Simulation summary

With transition-state theory on optB88-vdW//r2SCAN+rVV10, we obtain for the reaction [C2H5O]* + MoCl5 → Cl* + [C2H5O]MoCl4 at a full inhibitor layer of ethanol (bound by EtOH + OH* → C2H5O* + H2O; 4.5 per nm²), less one molecule per cell, on hydroxylated monoclinic ZrO2(-111), with 4.5 bridging OH per nm² (1.33 nm² cell, gas at 10 Pa) (remark: not checked against measurements; no saddle was found; the products lie above the transition state; with estimated vibrations) a log10 of the reaction probability per collision (400 °C) of 0.0.
With transition-state theory on r2SCAN+rVV10, we obtain for the reaction HfCl4 → HfCl3* + Cl* at a full inhibitor layer of aniline (bound by aniline → aniline*; 3.3 per nm²), less one molecule per cell, on amorphous HfO2 with 6.7 F per nm² (1.19 nm² cell, gas at 10 Pa) (remark: not checked against measurements; a lower path may exist; from a constrained structure, not a true saddle; in the adsorbed product the ligand only bridges to the surface; one patch of a glass that a learned potential made; the product can fall back, so it assumes a further step that takes 1 s; the rate leaves out the wait in a deeper state, so may be far too fast; the slab has a lower form; the top may be a constrained point on the way into the layer; the top of the way in, as none of the reaction's own was located; with estimated vibrations) a log10 of the net rate per site in s⁻¹, ignoring competing reactions (150 °C) of 4.0, a log10 of the net rate per site in s⁻¹, ignoring competing reactions (250 °C) of 3.5 and a log10 of the net rate per site in s⁻¹, ignoring competing reactions (350 °C) of 0.9.
Calculations on the reaction Ru(tmm)(CO)3 → Ru(tmm)(CO)2* + CO (Ru(tmm)(CO)3 = tricarbonyl(trimethylenemethane)ruthenium) at a full inhibitor layer of octylphosphonic acid (bound by OctPO3H2 + OH* → PC8H18O3* + H2O; 4.1 per nm²), less one molecule per cell, on amorphous SiO2 film surface with an areal OH density of 4.1/nm² (1.45 nm² cell) with HSE06-D3(BJ)//r2SCAN+rVV10 (remark: not checked against measurements; one patch of a glass that a learned potential made; the reference layer relaxed to a lower form; the slab has a lower form) yield a reaction energy (from the separated reactants to the adsorbed products) of 1.73 eV.
Calculations on H2 adsorbed on amorphous MoO3 with 4.1 OH per nm² (a model of molybdenum's native oxide), carrying the product of O-H* + MoO2(acac)2 → O-MoO2(acac)* + Hacac (1.46 nm² cell) with r2SCAN+rVV10 (remark: one patch of a glass that a learned potential made; the precursor's own reaction is doubtful) yield a shortest distance from the molecule's H to the surface's O of 2.78 Å and a net Bader charge of the adsorbed molecule of 0.01 e.